Calculated properties

- Ga2SrH2 (space group P-3m1, #164), (11-20) slab, t_film = 8.9 Å: PBE surface energy γ 0.92 J/m^2
- Zr2SnSiO8 (space group I-4m2), (100) surface, 6.8 Å film: SevenNet-0 (machine-learned potential) surface energy γ 0.51 J/m^2
- ordered In0.2Al0.8Sb (space group R3m, #160), (11-20) slab, t_film = 8.9 Å: PET-OMat-S (machine-learned potential) surface energy γ 0.48 J/m^2
- Ga3InAs3Sb (space group Cm, #8), (010) slab, t_film = 6.2 Å: PBEsol surface energy γ 0.59 J/m^2
- Ti2ZrN3 (space group Immm, #71), (010) slab, t_film = 6.6 Å: r2SCAN (remark: doubtful: it includes the strain energy of another functional's geometry) surface energy γ 1.48 J/m^2
- GeSi2N4 (space group P21/m, #11), (010) slab, t_film = 7.4 Å: PBE (remark: doubtful: it includes the strain energy of another functional's geometry) surface energy γ 2.39 J/m^2
- ordered Sc0.5In0.5N (space group I41/amd, #141), (001) slab, t_film = 4.5 Å: PBEsol surface energy γ 1.09 J/m^2
- CaBe2CS (space group P3m1), (11-20) surface, 5.1 Å film: WC (remark: doubtful: it includes the strain energy of another functional's geometry) surface energy γ 1.09 J/m^2
- ordered In0.4Ga0.6As (space group C2, #5), (100) slab, t_film = 13.8 Å: PET-OMat-S (machine-learned potential) surface energy γ 0.69 J/m^2
- TiGeSi (space group F222, #22), (110) slab, t_film = 6.4 Å: AM05 (remark: doubtful: it includes the strain energy of another functional's geometry) surface energy γ 1.80 J/m^2
- FeGe2 (space group I4/mcm, #140), (101) slab, t_film = 7.5 Å: PBEsol (remark: not the ground state) surface energy γ 1.28 J/m^2
- ordered PtGe0.5Si0.5 (space group Pmc21, #26), (010) slab, t_film = 18.3 Å: PBE surface energy γ 1.59 J/m^2
- HfMoP (space group P-62m), (10-10) surface, 6.0 Å film: PBE surface energy γ 2.20 J/m^2
- LaLu (space group P-6m2, #187), (11-20) slab, t_film = 5.3 Å: PET-OMat-S (machine-learned potential) surface energy γ 0.81 J/m^2
- Al2CaGe2 (space group P-3m1, #164), (10-11) slab, t_film = 9.7 Å: PBE surface energy γ 0.87 J/m^2
- Ti2SiGe (space group C2/m), (100) surface, 6.5 Å film: LDA surface energy γ 1.31 J/m^2
- In (space group P63/mmc, #194), (10-10) slab, t_film = 8.7 Å: PBE+D3 surface energy γ 0.47 J/m^2; vs measured: In (phase not stated): mean surface energy = 0.674 J/m² (high temperature, printed temperature unit doubtful)
- Hf3P2 (space group Pnma, #62), (010) slab, t_film = 7.1 Å: PET-OMat-S (machine-learned potential) surface energy γ 1.92 J/m^2
- AuAgSSe (space group R3m, #160), (11-20) slab, t_film = 8.0 Å: LDA surface energy γ 0.28 J/m^2
- ZnS2 (space group Pa-3), (001) surface, 6.0 Å film: PW91 surface energy γ 0.24 J/m^2
- Al2Ni (space group P21/m, #11), (010) slab, t_film = 5.6 Å: PBE surface energy γ 1.11 J/m^2
- γ-P3N5 (space group Imm2, #44), (100) slab, t_film = 6.5 Å: PBEsol (remark: doubtful: it includes the strain energy of another functional's geometry) surface energy γ 3.66 J/m^2
- FeTi (space group Pm-3m, #221), (110) slab, t_film = 12.4 Å: EAM (force field) surface energy γ 1.79 J/m^2
- MnP-type NiSi (space group Pnma), (100) surface, 13.0 Å film: PBE surface energy γ 2.11 J/m^2